Simulation summary

Crystal	Space group	Method	Result
TaW7	Im-3m, no. 229	DFT-r2SCAN	interband ε2 at 3 eV 20; interband ε2 at 5 eV 20
BaSr2Ga4	Immm, no. 71	DFT-r2SCAN	interband ε2 at 3 eV 10; interband ε2 at 5 eV 5.6
LaTi2Rh2	I4/mmm, no. 139	DFT-r2SCAN	interband ε2 at 3 eV 15; interband ε2 at 5 eV 10
Sr2NiPt3Sn4	P-4m2, no. 115	DFT-r2SCAN	interband ε2 at 0.5 eV 49; interband ε2 at 0.75 eV 61; interband ε2 at 1 eV 34; interband ε2 at 1.25 eV 23; interband ε2 at 1.5 eV 20; interband ε2 at 2 eV 13
SrAgAl2	R3m, no. 160	DFT-r2SCAN	interband ε2 at 0.5 eV 21; interband ε2 at 0.75 eV 14; interband ε2 at 1 eV 20; interband ε2 at 1.25 eV 34; interband ε2 at 1.5 eV 17; interband ε2 at 2 eV 9.8
Sr2YbS3	P-3m1, no. 164	r²SCAN+rVV10	interband ε2 at 3 eV 0.52; interband ε2 at 5 eV 4.3
FeCo4	I4/mmm	DFT-r2SCAN	interband ε2 at 0.5 eV 70; interband ε2 at 0.75 eV 27; interband ε2 at 1 eV 19; interband ε2 at 1.25 eV 9.3; interband ε2 at 1.5 eV 8.2; interband ε2 at 2 eV 13
BaSr2Mg3	P4/mmm, no. 123	DFT-r2SCAN	interband ε2 at 3 eV 5.2; interband ε2 at 5 eV 1.7
MgCuGa2	R3m, no. 160	DFT-r2SCAN	interband ε2 at 0.5 eV 41; interband ε2 at 0.75 eV 25; interband ε2 at 1 eV 23; interband ε2 at 1.25 eV 33; interband ε2 at 1.5 eV 27; interband ε2 at 2 eV 27
CuAg9	Cmmm, no. 65	DFT-r2SCAN	interband ε2 at 0.5 eV 6.1; interband ε2 at 0.75 eV 1.5; interband ε2 at 1 eV 0.60; interband ε2 at 1.25 eV 0.30; interband ε2 at 1.5 eV 0.17; interband ε2 at 2 eV 0.14
La2Rh3AgAs4	P-4m2, no. 115	DFT-r2SCAN	interband ε2 at 3 eV 11; interband ε2 at 5 eV 8.1
La6As3P2S	C2/m, no. 12	r²SCAN+rVV10	interband ε2 at 0.5 eV 0.45; interband ε2 at 0.75 eV 0.18; interband ε2 at 1 eV 0.18; interband ε2 at 1.25 eV 1.2; interband ε2 at 1.5 eV 4.1; interband ε2 at 2 eV 7.3
Sc2CrFe3	P63/mmc, no. 194	DFT-r2SCAN	interband ε2 at 3 eV 16; interband ε2 at 5 eV 8.6
Pt4Zn5Ga2	P2/m	DFT-r2SCAN	interband ε2 at 3 eV 8.3; interband ε2 at 5 eV 9.0
Sr2Pt4Al3Si	P-4m2, no. 115	DFT-r2SCAN	interband ε2 at 0.5 eV 90; interband ε2 at 0.75 eV 44; interband ε2 at 1 eV 32; interband ε2 at 1.25 eV 27; interband ε2 at 1.5 eV 17; interband ε2 at 2 eV 14
HfNbSnC	P63mc	DFT-r2SCAN	interband ε2 at 3 eV 14; interband ε2 at 5 eV 11